DFT results

r²SCAN run on PtCuAuIn in I-4m2 finished: ε2^inter(3 eV) = 11, ε2^inter(5 eV) = 6.6
r²SCAN run on Hf3Mn3Ge2Si in P-62m finished: ε2^inter(3 eV) = 13, ε2^inter(5 eV) = 9.6
r²SCAN run on Y3RhGa3 in C2/m finished: ε2^inter(0.5 eV) = 51, ε2^inter(0.75 eV) = 41, ε2^inter(1 eV) = 30, ε2^inter(1.25 eV) = 28, ε2^inter(1.5 eV) = 21, ε2^inter(2 eV) = 16
r²SCAN run on Y4Ni3Al16 in P4/mmm finished: ε2^inter(0.5 eV) = 43, ε2^inter(0.75 eV) = 47, ε2^inter(1 eV) = 36, ε2^inter(1.25 eV) = 24, ε2^inter(1.5 eV) = 27, ε2^inter(2 eV) = 25
r²SCAN run on CaCuSi2 in P21/m finished: ε2^inter(0.5 eV) = 15, ε2^inter(0.75 eV) = 26, ε2^inter(1 eV) = 27, ε2^inter(1.25 eV) = 18, ε2^inter(1.5 eV) = 15, ε2^inter(2 eV) = 15
r²SCAN run on Ag7ZnGa2Sn2 in Cmmm finished: ε2^inter(3 eV) = 7.3, ε2^inter(5 eV) = 4.0
r²SCAN run on Pd12CuZn3 in P4/mmm finished: ε2^inter(3 eV) = 9.2, ε2^inter(5 eV) = 5.8
r²SCAN run on LaCu4GeP2 in P4/nmm finished: ε2^inter(0.5 eV) = 44, ε2^inter(0.75 eV) = 18, ε2^inter(1 eV) = 21, ε2^inter(1.25 eV) = 19, ε2^inter(1.5 eV) = 15, ε2^inter(2 eV) = 18
r²SCAN run on Mg2NbPd8 in C2/m finished: ε2^inter(3 eV) = 15, ε2^inter(5 eV) = 5.5
r2SCAN+rVV10 run on Y6SnSi2Te3 in C2/m finished: ε2^inter(3 eV) = 9.1, ε2^inter(5 eV) = 9.7
r²SCAN run on Zr3AsP2 in P63/mmc finished: ε2^inter(0.5 eV) = 75, ε2^inter(0.75 eV) = 50, ε2^inter(1 eV) = 36, ε2^inter(1.25 eV) = 33, ε2^inter(1.5 eV) = 22, ε2^inter(2 eV) = 11
r²SCAN run on Mg5Pd6Ga in Immm finished: ε2^inter(3 eV) = 6.0, ε2^inter(5 eV) = 4.9
r²SCAN run on Cu12Zn3Ge in P4/mmm finished: ε2^inter(3 eV) = 7.9, ε2^inter(5 eV) = 6.2
r²SCAN run on Sr4Pt9Al13 in P-6m2 finished: ε2^inter(0.5 eV) = 116, ε2^inter(0.75 eV) = 60, ε2^inter(1 eV) = 38, ε2^inter(1.25 eV) = 29, ε2^inter(1.5 eV) = 21, ε2^inter(2 eV) = 15
r²SCAN run on HfNi2Zn in Fm-3m finished: ε2^inter(0.5 eV) = 63, ε2^inter(0.75 eV) = 65, ε2^inter(1 eV) = 32, ε2^inter(1.25 eV) = 12, ε2^inter(1.5 eV) = 8.4, ε2^inter(2 eV) = 14
r²SCAN run on Ag2Au9Ga4 in P-3m1 finished: ε2^inter(0.5 eV) = 117, ε2^inter(0.75 eV) = 49, ε2^inter(1 eV) = 29, ε2^inter(1.25 eV) = 18, ε2^inter(1.5 eV) = 13, ε2^inter(2 eV) = 8.9
r²SCAN run on Ta5AuS in F-43m finished: ε2^inter(0.5 eV) = 82, ε2^inter(0.75 eV) = 52, ε2^inter(1 eV) = 30, ε2^inter(1.25 eV) = 31, ε2^inter(1.5 eV) = 30, ε2^inter(2 eV) = 22
r²SCAN run on Mg8Cu2In in C2/m finished: ε2^inter(0.5 eV) = 146, ε2^inter(0.75 eV) = 89, ε2^inter(1 eV) = 54, ε2^inter(1.25 eV) = 41, ε2^inter(1.5 eV) = 27, ε2^inter(2 eV) = 14
r²SCAN run on ZrHg3 in Pm-3m finished: ε2^inter(0.5 eV) = 21, ε2^inter(0.75 eV) = 23, ε2^inter(1 eV) = 24, ε2^inter(1.25 eV) = 26, ε2^inter(1.5 eV) = 23, ε2^inter(2 eV) = 24
r2SCAN+rVV10 run on Ba2MgPt3Sb4 in P-4m2 finished: ε2^inter(3 eV) = 10, ε2^inter(5 eV) = 7.5
r2SCAN+rVV10 run on Sr3Y3MgSe8 in R-3m finished: ε2^inter(0.5 eV) = 0.29, ε2^inter(0.75 eV) = 0.05, ε2^inter(1 eV) = 0.02, ε2^inter(1.25 eV) = 0.31, ε2^inter(1.5 eV) = 0.68, ε2^inter(2 eV) = 0.17
r²SCAN run on NdNiGa in Pnma finished: ε2^inter(0.5 eV) = 64, ε2^inter(0.75 eV) = 39, ε2^inter(1 eV) = 32, ε2^inter(1.25 eV) = 22, ε2^inter(1.5 eV) = 20, ε2^inter(2 eV) = 21
r²SCAN run on CaAg in Pm-3m finished: ε2^inter(3 eV) = 3.8, ε2^inter(5 eV) = 2.5
r²SCAN run on Hf3ZrIr12 in P4/mmm finished: ε2^inter(0.5 eV) = 50, ε2^inter(0.75 eV) = 30, ε2^inter(1 eV) = 30, ε2^inter(1.25 eV) = 42, ε2^inter(1.5 eV) = 23, ε2^inter(2 eV) = 21